First-principles data

| Formula | System | Theory | Remark | Average bond length for the stretching mode [Å] | Cartesian IFC between the bonded atoms in the bond direction [eV/Å²] |
|---|---|---|---|---|---|
| Q³ α-cristobalite SiO2(101) surface (4.9 SiOH nm⁻²) | band of the Hf-O stretch of OH bonded to Hf (mixed with the motion of the slab's own bonds; the higher in wavenumber of 2 such; one mode per cell) at the reacting site after the step Hf-O-H* + SiH(NMe2)3 → Hf-O-SiH(NMe2)2* + HNMe2 (earlier: HfCl4 binds at O-H and loses Cl as HCl, then H2O replaces the grafted group's Cl with OH, releasing HCl (three times)), 1.6 nm² supercell | r2SCAN+rVV10 | the product may have lower forms | 1.933 | 22.2 |